First-principles data

r2SCAN meta-GGA gives rhombohedral MoTaZr₃C₅ [R3m] a density of 8.45 g/cm³, a cohesive energy of 7.62 eV/atom and a states at Fermi level of 0.29 per eV per atom. DFT (PBE) predicts that rhombohedral YCeS₂ [R3̄m] has a density of 5.47 g/cm³, an energy above competing phases of -7 meV/atom, a cohesive energy of 5.73 eV/atom and a states at Fermi level of 1.29 per eV per atom.